First-principles data

With r²SCAN, we obtain for delta′-Ti2N [I41/amd] a product λ⟨ω²⟩ of EPC constant and mean square phonon frequency in r2SCAN, with any SOC correction of 457 meV² and a r2SCAN logarithmically averaged phonon energy ħω_log, with the spin-orbit coupling correction if any of 26.5 meV.
Calculations on Sr3Ga2O6 [Cmce, No. 64] with r2SCAN, of the electrons alone, at long wavelengths yield a birefringence Δn of 0.044 and a refractive index of 1.842.